Simulation summary

formula & symmetry & case & theory & result \\
\hline
C$_{7}$H$_{5}$P & Pc & - & GW (G0W0@HSE06) & calculated smallest direct gap 5.801 eV \\
NiIn$_{4}$Ag & P4/mmm & (001) biaxial strain, ε = +1.5% & LDA (VWN) & calculated band gap 0.00 eV \\